Within r²SCAN+rVV10, LiPbAuSe2 [P2/c] is found to have an average net Bader charge per Li atom of 0.90 e, an average net Bader charge per Pb atom of 0.97 e, an average net Bader charge per Au atom of -0.25 e and an average net Bader charge per Se atom of -0.81 e.